Computed values

| crystal | symmetry | case | method | remark | magnetization M [μB/atom] | observed |
|---|---|---|---|---|---|---|
| WCo5Pt6 | Cmmm | (010) surface, 5.7 Å film | r²SCAN | - | 0.9 | - |
| NbCo2Ni intermetallic | R-3m, rhombohedral | (0001) surface plane, 12.3 Å thick film | vdW-DF2 | - | 0.2 | - |
| Ir5Co4 intermetallic | I4/mmm, tetragonal | (100) surface plane, 7.8 Å thick film | HSE | not the ground state; doubtful: the cells may be in different spin or electronic states, so their differences needn't come from the stated change | 1.3 | - |
| molybdenum vanadium selenide (Mo2VSe6) | Cm, monoclinic | - | LDA | - | 0.1 | - |
| Co3PdFe | Cmcm | - | HSE | - | 1.8 | - |
| Fe2Rh3Cu | P-3m1 | (10-10) surface, 7.2 Å film | r²SCAN | - | 1.6 | - |
| Pu2SbP | P4/mmm | - | PBEsol+SOC | - | 2.3 | - |
| Mn2IrCo2NiGa2 | P-4m2, tetragonal | - | GGA-PBEsol | - | 1.1 | - |
| thallium copper bismuth chloride (TlCuBiCl6) | C2, monoclinic | - | r2SCAN+rVV10 | - | 0.1 | - |
| TiCoAl2 intermetallic | - | (11-20)-oriented film, thickness ≈ 8 Å, indices referred to the ordered cell, Ga substituted for the outermost Al | r²SCAN | doubtful: the run may have ended in a false, metastable or unconverged electronic or spin state | 0.5 | - |
| EuCa2Pb4 intermetallic | Immm, orthorhombic | - | GGA-PBEsol | - | 1.0 | - |
| alpha-Fe2O3(11-20) slab | - | 4.7 Å thick film | HSEsol | - | 1.6 | - |
| cerium silver silicide (CeAgSi2) | Cmcm, orthorhombic | - | BEEF-vdW | - | 0.2 | - |
| RuCo2Ni2 intermetallic | C2/m, monoclinic | (100) surface plane, 10.8 Å thick film | r²SCAN | - | 1.2 | - |
| Ti8Co5Ir3 | I4/mmm | - | GGA-PBEsol | - | 0.4 | - |
| MnFe2Pd3Ni3 intermetallic | R32, rhombohedral | - | r²SCAN | - | 1.4 | - |
| Fe(111) slab | Fm-3m, cubic | 7.9 Å thick film | LDA | doubtful | 0.0 | - |
| Fe2CoNi4 intermetallic | I4/mmm, tetragonal | (110) surface plane, 8.7 Å thick film | BEEF-vdW | - | 1.4 | - |
| ZrCoNiIn intermetallic | F-43m, cubic | - | HSE | - | 0.5 | - |
| cesium silver ruthenium bromide (CsAgRuBr6) | P312, trigonal | - | HSE | - | 0.2 | - |
| Cs2IrOCl5 | Cmcm | (001) surface, 17.3 Å film | r2SCAN+D3(BJ) | - | 0.2 | - |
| O3-CoO2 | - | 2D sheet, 2 layers thick | LDA | - | 0.3 | - |
| Sc2Co3In intermetallic | P6_3/mmc, hexagonal | - | rev-vdW-DF2 | doubtful | 0.2 | - |
| chromium cobalt telluride (Cr3CoTe8) | C2/m, monoclinic | 2D sheet, 1L nanosheet | r2SCAN+rVV10 | - | 0.7 | - |
| L10 CoNi | P4/mmm | (110) surface, 5.1 Å film | LDA | - | 1.2 | - |
| gadolinium sulfide (GdS2) | P2_1/c, monoclinic | - | PBEsol+SOC | - | 2.3 | - |
| Mn3Ga | P63/mmc | - | HSE | not the ground state; doubtful: the cells may be in different spin or electronic states, so their differences needn't come from the stated change | 2.5 | Mn3Ga (D0_22, I4/mmm): saturation moment per atom = 0.1 μB |
| TiNbAu8 | P4/m | - | WC | - | 0.1 | - |
| IrRhCoCu intermetallic | P3m1, trigonal | - | r²SCAN | - | 0.8 | - |
| barium cobalt oxide (BaCoO2) | P3_121, trigonal | - | GAM | - | 0.8 | - |
| double perovskite Ba2YOsO6(110) slab | - | 5.9 Å thick film | GGA-PBEsol | not the ground state | 0.3 | - |
| potassium vanadium bromide (K2VBr6) | - | (111)-oriented film, thickness ≈ 12 Å, indices referred to the ordered cell, Ag substituted for the outermost K | HSE | - | 0.1 | - |